Task: estimate the MS-PBEl result for CrNbC2 in Pmm2.
Answer: density of states within about 0.2 eV of the Fermi energy 0.748 states/eV per atom and Fermi-surface average of vF 2.714 10⁵ m/s

Task: estimate the AM05 result for MoWV₂Si₄ in Pmm2, orthorhombic.
Answer: volume per atom 13.6 Å³ per atom

Task: estimate the r²SCAN result for Ba₂NaKBr₆ in R3, rhombohedral (+1.5% isotropic strain within the (0001) plane).
Answer: volume per atom 39.9 Å³ per atom

Task: estimate the r²SCAN result for HgTi₈ in I4/mmm, tetragonal.
Answer: lowest ω_opt(Γ) (< 0 if imaginary) 105.3 cm^-1

Q: What does MACE-MPA-0+D3(BJ) (machine-learned potential) give for SnAl₂ZnO₆ in P3̄m1, trigonal (+2.4% isotropic strain within the (0001) plane)?
A: The strain energy Es is 11.27 meV atom⁻¹ and the mean biaxial stress (tension positive) is 6.118 GPa.

Task: estimate the PBEsol+D3(BJ) result for CdZn₂MgTeSSe₂ in Pm, monoclinic.
Answer: mixing energy relative to MgZn₂CdS₂Se₂ and MgZn₂CdTe₂Se₂ in the Pm structure 20.46 meV atom⁻¹

Q: What does HSE03+SOC give for Sn₂CuCo in P3̄m1, trigonal?
A: The theoretical bandgap is 0.00 eV.

Task: estimate the r²SCAN result for In₃CdRh₂ in Fmmm, orthorhombic.
Answer: mass density 8.723 g/cc, nearest-neighbor distance averaged over all atoms 2.733 angstrom, a-axis length 5.998 angstrom, lattice constant b 9.076 angstrom, c 9.270 angstrom and average distance between In and its 4 nearest neighbours 2.733 angstrom

Task: estimate the OFR2 result for TiAg₂Cs₂Te₄ in C222, orthorhombic.
Answer: volume per atom 34.7 Å³ per atom

Task: estimate the r²SCAN result for Al₃Cu₂Y in P6/mmm, hexagonal (shear strain of +3% between the [0001] and [112̄0] directions) (remark: without LO-TO splitting).
Answer: ω_max(Γ) 472 cm^-1

Task: estimate the GGA-PBEsol result for Cd₅ZnNi₄Pd₂ in I4/mmm, tetragonal (remark: without LO-TO splitting).
Answer: ω_max(Γ) 235 cm^-1

Task: estimate the SevenNet-0 (machine-learned potential) result for GaAl₃Sc₄O₁₂ in P1̄, triclinic (remark: without LO-TO splitting).
Answer: ω_max(Γ) 686 cm^-1

Task: estimate the r²SCAN result for Cr₂Ta in Fd3̄m, cubic (+2.25% isotropic strain within the (111) plane) (remark: without LO-TO splitting).
Answer: ω_max(Γ) 399 cm^-1

Task: estimate the PET-OMat-S (machine-learned potential) result for Al4PNSb2 in Amm2.
Answer: ΔEf -0.24 eV/atom

Q: What does GGA-PBEsol give for Zn₂Ni₅FeC₂ in I4/mmm, tetragonal?
A: The ΔEf is -0.09 eV/atom.

Task: estimate the MACE-MPA-0 (machine-learned potential) result for ordered AlAs₀.₂Sb₀.₈ in R3m, rhombohedral.
Answer: volume per atom 28.5 Å³ per atom

Q: What does SevenNet-0 (machine-learned potential) give for Bi₂Pt₂LaBa in P3̄m1, trigonal (at the lattice parameters of BaLaNi₂Bi₂)?
A: The lowest ω_opt(Γ) (< 0 if imaginary) is 37.67 cm^-1.

Task: estimate the HSE result for Sn2PbSi5 in P-42m.
Answer: bulk modulus B0 68 GPa

Q: What does r²SCAN give for Cu₂LaCaAs₂ in P3̄m1, trigonal (at the lattice parameters of CaLaPd₂As₂)?
A: The nearest-neighbor distance averaged over all atoms is 2.722 angstrom and the average Cu-site bond length (3 nearest neighbors) is 2.493 angstrom.

Q: What does PET-OMat-S (machine-learned potential) give for Sc6Ag4AlIn in I4/mmm (on the lattice of Sc6Cu4AlIn)?
A: The lowest ω_opt(Γ) (< 0 if imaginary) is 62.87 cm^-1.

Q: What does r²SCAN give for BiOsBa₂O₆ in R3̄, rhombohedral (at p = 3 GPa) (remark: not the ground state; without LO-TO splitting)?
A: The ω_max(Γ) is 752 cm^-1.

Q: What does LDA give for In₂PdIrMg₄ in P6̄m2, hexagonal?
A: The density of states within about 0.2 eV of the Fermi energy is 0.497 states/eV per atom.

Q: What does GGA-PBEsol give for Mg₅CaSe₆ in C2/m, monoclinic (at p = 8 GPa)?
A: The static dielectric constant is 12.9.

Task: estimate the LDA result for SnAlO₃ in P3̄1m, trigonal.
Answer: hole effective mass (harmonic mean over directions) 0.548 m₀